Simulation summary

HSE06@PBE run on SnO2 (space group No. 20) finished: computed lowest direct band-gap energy E_dir = 3.701 eV [lab value: SnO2 (P42/mnm): band gap 3.5 eV (n-type electrode)]
DFT (PBE) run on Sr3FeWO7 (space group I4mm), +3.6% shear strain between [001] and [110] finished: net magnetic moment μ = 0.32 μB/atom
GW (G0W0 from PBEsol) run on TlScS2 (space group P63/mmc) finished: computed lowest direct band-gap energy E_dir = 2.915 eV
r2SCAN meta-GGA run on NaBi3 (space group Pm-3m) (remark: doubtful) finished: avg. Fermi velocity vF = 8.954 10⁵ m/s
DFT (PBEsol) run on luzonite-type InGa3P4 (space group P-43m) (remark: without LO-TO splitting) finished: highest Γ-point phonon frequency = 357 cm-1
DFT (PBEsol) run on ordered Sc0.5In0.5N (space group No. 166) finished: low-frequency dielectric constant = 42.9
EAM (force field) run on Al7CoTi4 (space group No. 44), -1.5% biaxial strain in the (001) plane finished: volume = 16.4 Å³ per atom
DFT (PBEsol) run on ReO3-type AlF3, +3% uniaxial strain along [001], other dimensions held finished: energy relative to the unstrained structure = 8.450 meV/atom, uniaxial stress σ (positive in tension) = 8.191 GPa